formula, system, method, remark, ν̃_harm [1/cm]
p(2×2) asymmetric-dimer phase of bare Si(100), "band of the Mo-O stretch of O bonded to Mo and Si (mixed with the skeletal bend at Si bonded to O and three Si; one mode per cell) at the reacting site after the step MoO2Cl2 → MoO2Cl* + Cl*, in-plane cell area of 1.2 nm²", DFT (PBEsol), the product may have lower forms, 609